- gaseous Lu(OH)3, name: trihydroxolutetium: G0W0@ωB97X-D3(BJ)//ωB97X-D3(BJ) (remark: not checked against measurements) binding energy of occupied level 7 (counted from the highest, with levels of like energy grouped) 15.7 eV, binding energy of occupied level 8 (counted from the highest, with levels of like energy grouped) 16.6 eV, binding energy of occupied level 9 (counted from the highest, with levels of like energy grouped) 28.9 eV, binding energy of occupied level 10 (counted from the highest, with levels of like energy grouped) 29.4 eV, binding energy of occupied level 11 (counted from the highest, with levels of like energy grouped) 35.9 eV
- gaseous HfPh(OMe)3, name: trimethoxo(phenyl)hafnium: G0W0@ωB97X-D3(BJ)//ωB97X-D3(BJ) (remark: not checked against measurements) binding energy of occupied level 7 (counted from the highest, with levels of like energy grouped) 12.0 eV, binding energy of occupied level 8 (counted from the highest, with levels of like energy grouped) 13.0 eV, binding energy of occupied level 9 (counted from the highest, with levels of like energy grouped) 14.0 eV, binding energy of occupied level 10 (counted from the highest, with levels of like energy grouped) 14.4 eV, binding energy of occupied level 11 (counted from the highest, with levels of like energy grouped) 14.9 eV, binding energy of occupied level 12 (counted from the highest, with levels of like energy grouped) 15.2 eV
- gaseous Ru(iPrCp), name: (isopropylcyclopentadienyl)ruthenium: G0W0@ωB97X-D3(BJ)//ωB97X-D3(BJ) (remark: not checked against measurements) binding energy of occupied level 7 (counted from the highest, with levels of like energy grouped) 9.2 eV, binding energy of occupied level 8 (counted from the highest, with levels of like energy grouped) 9.6 eV, binding energy of occupied level 9 (counted from the highest, with levels of like energy grouped) 11.6 eV, binding energy of occupied level 10 (counted from the highest, with levels of like energy grouped) 11.7 eV, binding energy of occupied level 11 (counted from the highest, with levels of like energy grouped) 12.0 eV, binding energy of occupied level 12 (counted from the highest, with levels of like energy grouped) 12.5 eV
- gaseous SnMe2Et, name: ethyldimethyltin: G0W0@ωB97X-D3(BJ)//ωB97X-D3(BJ) (remark: not checked against measurements) binding energy of occupied level 7 (counted from the highest, with levels of like energy grouped) 13.7 eV, binding energy of occupied level 8 (counted from the highest, with levels of like energy grouped) 14.0 eV, binding energy of occupied level 9 (counted from the highest, with levels of like energy grouped) 14.2 eV, binding energy of occupied level 10 (counted from the highest, with levels of like energy grouped) 15.1 eV, binding energy of occupied level 11 (counted from the highest, with levels of like energy grouped) 15.2 eV, binding energy of occupied level 12 (counted from the highest, with levels of like energy grouped) 20.0 eV
- gaseous MoO2(Me-amd)2, name: bis(N,N'-dimethylacetamidinato)dioxomolybdenum: G0W0@ωB97X-D3(BJ)//ωB97X-D3(BJ) (remark: not checked against measurements) binding energy of occupied level 7 (counted from the highest, with levels of like energy grouped) 11.2 eV, binding energy of occupied level 8 (counted from the highest, with levels of like energy grouped) 11.3 eV, binding energy of occupied level 9 (counted from the highest, with levels of like energy grouped) 11.8 eV, binding energy of occupied level 10 (counted from the highest, with levels of like energy grouped) 12.4 eV, binding energy of occupied level 11 (counted from the highest, with levels of like energy grouped) 12.7 eV, binding energy of occupied level 12 (counted from the highest, with levels of like energy grouped) 13.0 eV
- gaseous Ir(CO)(CNMe), name: carbonyl(methyl isocyanide)iridium: G0W0@ωB97X-D3(BJ)//ωB97X-D3(BJ) (remark: not checked against measurements) binding energy of occupied level 7 (counted from the highest, with levels of like energy grouped) 13.4 eV, binding energy of occupied level 8 (counted from the highest, with levels of like energy grouped) 13.4 eV, binding energy of occupied level 9 (counted from the highest, with levels of like energy grouped) 15.1 eV, binding energy of occupied level 10 (counted from the highest, with levels of like energy grouped) 16.3 eV, binding energy of occupied level 11 (counted from the highest, with levels of like energy grouped) 17.0 eV, binding energy of occupied level 12 (counted from the highest, with levels of like energy grouped) 18.4 eV
- gaseous MoCp(CO)(NO), name: carbonyl(cyclopentadienyl)(nitrosyl)molybdenum: G0W0@ωB97X-D3(BJ)//ωB97X-D3(BJ) (remark: not checked against measurements) binding energy of occupied level 7 (counted from the highest, with levels of like energy grouped) 14.3 eV, binding energy of occupied level 8 (counted from the highest, with levels of like energy grouped) 14.7 eV, binding energy of occupied level 9 (counted from the highest, with levels of like energy grouped) 14.8 eV, binding energy of occupied level 10 (counted from the highest, with levels of like energy grouped) 15.0 eV, binding energy of occupied level 11 (counted from the highest, with levels of like energy grouped) 15.8 eV, binding energy of occupied level 12 (counted from the highest, with levels of like energy grouped) 18.0 eV
- gaseous Si(NMe2)3(OEt), name: tris(dimethylamino)(ethoxy)silane: G0W0@ωB97X-D3(BJ)//ωB97X-D3(BJ) binding energy of occupied level 7 (counted from the highest, with levels of like energy grouped) 13.2 eV, binding energy of occupied level 8 (counted from the highest, with levels of like energy grouped) 13.7 eV, binding energy of occupied level 9 (counted from the highest, with levels of like energy grouped) 13.7 eV, binding energy of occupied level 10 (counted from the highest, with levels of like energy grouped) 14.2 eV, binding energy of occupied level 11 (counted from the highest, with levels of like energy grouped) 14.9 eV, binding energy of occupied level 12 (counted from the highest, with levels of like energy grouped) 15.2 eV
- gaseous TiOF, name: fluorooxotitanium: G0W0@ωB97X-D3(BJ)//ωB97X-D3(BJ) (remark: not checked against measurements) binding energy of occupied level 7 (counted from the highest, with levels of like energy grouped) 34.4 eV
- gaseous NHSiMe3, name: trimethylsilylaminyl radical: G0W0@ωB97X-D3(BJ)//ωB97X-D3(BJ) (remark: not checked against measurements) binding energy of occupied level 7 (counted from the highest, with levels of like energy grouped) 13.6 eV, binding energy of occupied level 8 (counted from the highest, with levels of like energy grouped) 13.7 eV, binding energy of occupied level 9 (counted from the highest, with levels of like energy grouped) 14.1 eV, binding energy of occupied level 10 (counted from the highest, with levels of like energy grouped) 14.6 eV, binding energy of occupied level 11 (counted from the highest, with levels of like energy grouped) 14.9 eV, binding energy of occupied level 12 (counted from the highest, with levels of like energy grouped) 16.3 eV
- gaseous MoF2Cl, name: chlorodifluoromolybdenum: G0W0@ωB97X-D3(BJ)//ωB97X-D3(BJ) (remark: not checked against measurements) binding energy of occupied level 7 (counted from the highest, with levels of like energy grouped) 13.5 eV, binding energy of occupied level 8 (counted from the highest, with levels of like energy grouped) 13.7 eV, binding energy of occupied level 9 (counted from the highest, with levels of like energy grouped) 15.2 eV, binding energy of occupied level 10 (counted from the highest, with levels of like energy grouped) 15.7 eV, binding energy of occupied level 11 (counted from the highest, with levels of like energy grouped) 16.4 eV, binding energy of occupied level 12 (counted from the highest, with levels of like energy grouped) 16.7 eV
- gaseous Si(NMe2)3(OH), name: tris(dimethylamino)(hydroxy)silane: G0W0@ωB97X-D3(BJ)//ωB97X-D3(BJ) binding energy of occupied level 7 (counted from the highest, with levels of like energy grouped) 13.0 eV, binding energy of occupied level 8 (counted from the highest, with levels of like energy grouped) 13.7 eV, binding energy of occupied level 9 (counted from the highest, with levels of like energy grouped) 13.9 eV, binding energy of occupied level 10 (counted from the highest, with levels of like energy grouped) 14.9 eV, binding energy of occupied level 11 (counted from the highest, with levels of like energy grouped) 15.1 eV, binding energy of occupied level 12 (counted from the highest, with levels of like energy grouped) 15.3 eV